DFT results

[DFT-r2SCAN] BaCuBSe3 (space group No. 14): magnetic moment = 0.00 μB/atom
[DFT-r2SCAN] KAgNiF6 (space group F-43m): magnetic moment = 0.00 μB/atom
[r²SCAN+rVV10] Zn2SnS4 (space group No. 121): magnetic moment = 0.00 μB/atom
[r²SCAN+rVV10] Li2Mn3Te4 (space group No. 164): magnetic moment = 0.00 μB/atom
[DFT-r2SCAN] GdNiB4 (space group No. 65): magnetic moment = 1.18 μB/atom
[DFT-r2SCAN] MgHf3H8 (space group Pm-3m): magnetic moment = 0.00 μB/atom
[r²SCAN+rVV10] monoclinic NaSbS2 (space group C2/c): magnetic moment = 0.00 μB/atom
[DFT-r2SCAN] LuSc2RhC4 (space group C2/m): magnetic moment = 0.00 μB/atom
[r²SCAN+U] CoRhCl6 (space group No. 146): magnetic moment = 0.25 μB/atom
[DFT-r2SCAN] LaAuCd2 (space group No. 63): magnetic moment = 0.00 μB/atom
[r²SCAN+U] CrNbCl2F4 (space group No. 15): magnetic moment = 0.12 μB/atom
[DFT-r2SCAN] CsNiAs (space group No. 62): magnetic moment = 0.00 μB/atom
[DFT-r2SCAN] Na4Cu4Se3S (space group P63/mmc): magnetic moment = 0.00 μB/atom
[DFT-r2SCAN] La6Mg7Ag5 (space group No. 189): magnetic moment = 0.00 μB/atom
[HSEsol] Cd4GeS6 (space group Cc): magnetic moment = 0.00 μB/atom
[r²SCAN+U] KCuCoF6 (space group No. 129): magnetic moment = 0.00 μB/atom